Simulation summary

r2SCAN+SOC run on tetragonal V4NbSi4 [I4/m] finished: cell volume per atom = 14.1 A^3/atom
optB88-vdW run on cubic Ni7Cu [Fm-3m] finished: magnetization M = 0.47 μB/atom
RPA@r2SCAN run on tetragonal LiAgMoO4 [I-4] finished: ΔHf = -1.66 eV atom⁻¹
DFT (PBEsol) run on InAu2Sb [Pm], +1.5% uniaxial strain along [010] finished: mean density of states in a window of roughly ±0.2 eV centred on EF = 0.395 states/eV per atom, avg. Fermi velocity vF = 9.064 10⁵ m/s, energy relative to the unstrained structure = 0.785 meV/atom, applied uniaxial stress (σ > 0 for tension) = 0.570 GPa
DFT (PBEsol) run on monoclinic Rb2NaGaI4 [P2/m] (remark: without LO-TO splitting) finished: highest phonon wavenumber at q = 0 (without LO–TO splitting) = 126 cm⁻¹
MACE-MPA-0 (machine-learned potential) run on Sr2Cu2CdO2S2 [I4/mmm] (remark: without LO-TO splitting) finished: highest phonon wavenumber at q = 0 (without LO–TO splitting) = 618 cm⁻¹
r2SCAN+D4 run on tetragonal RbNaZn2P2 [P4mm] finished: directionally averaged hole effective mass (harmonic mean) = 0.493 mₑ
r2SCAN+D3(BJ) run on TaPt2S5Te [Cm] (remark: doubtful: two programs disagree under rVV10) finished: unit cell dimension a = 13.23 Å